Calculated properties

crystal & symmetry & system & functional & remark & theoretical band gap [eV] \\
\hline
TiTaMn & No. 107 & (110)-oriented surface, 10.7 Å thin film & hybrid DFT (HSE06) & - & 0.00 \\
Hf₅CuZn₄ & No. 123 & (110)-oriented surface, 9.2 Å thin film & HSEsol & - & 0.00 \\
CaHg₂ & No. 191 & (112̄0)-oriented surface, 4.9 Å thin film & BLYP & - & 0.00 \\
Zr₂TiN & No. 194 & (112̄0)-oriented surface, 4.8 Å thin film & hybrid DFT (HSE06) & - & 0.00 \\
MgZr₃N₄ & No. 139 & - & hybrid DFT (HSE06) & - & 0.00 \\
Mg₂GeSiN₄ & No. 31 & (110)-oriented surface, 8.4 Å thin film & HISS & - & 3.58 \\
Cd₂HgTe₃ & No. 36 & - & vdW-DF-cx & - & 0.25 \\
YScNi₂Zn & No. 44 & (010)-oriented surface, 10.4 Å thin film & hybrid DFT (HSE06) & - & 0.00 \\
BaYPt₂ & No. 123 & - & hybrid DFT (HSE06) & - & 0.00 \\
Cr2AgS4 & C2/m & (001) surface, 10.5 Å film & hybrid DFT (HSE06) & doubtful & 0.62 \\
Ti4CuGaN2 & P-6m2 & (11-20) surface, 7.4 Å film & BEEF-vdW & - & 0.00 \\
Bi2I5Br & P1 & - & HSE06+D3(BJ) & - & 3.04 \\